Computed values

Q: What does rev-vdW-DF2 give for a bilayer of GaSe-type GaInSe2 (Se-In-Ga-Se from the bottom) on GaSe-type GaInSe2 (Se-Ga-In-Se from the bottom) midway between AbbA BccB and AbbA CaaC stacking (sites lettered from the bottom, anions in capitals) (remark: not checked against measurements; sensitive to the choice of valence shells)?
A: The E_rel (reference: AbbA BccB stacking) is 15.86 meV per unit cell and the perpendicular distance between facing atomic planes of neighbouring layers is 3.196 Å.

Q: What does rev-vdW-DF2 give for a bilayer of GaSe-type Ga2SSe (Se-Ga-Ga-S from the bottom) on GaS midway between AbbA BccB and AbbA CaaC stacking (sites lettered from the bottom, anions in capitals, strained to a common lattice) (remark: not checked against measurements; sensitive to the choice of valence shells)?
A: The E_rel (reference: AbbA BccB stacking) is 11.20 meV per unit cell and the perpendicular distance between facing atomic planes of neighbouring layers is 3.300 Å.

Task: estimate the optB86b-vdW result for a bilayer of GaSe-type Ga2SSe (Se-Ga-Ga-S from the bottom) on GaSe in AbbA AbbA stacking (sites lettered from the bottom, anions in capitals, strained to a common lattice) (remark: not checked against measurements; sensitive to the choice of valence shells).
Answer: E_rel (reference: AbbA BccB stacking) 66.76 meV per unit cell and perpendicular distance between facing atomic planes of neighbouring layers 3.850 Å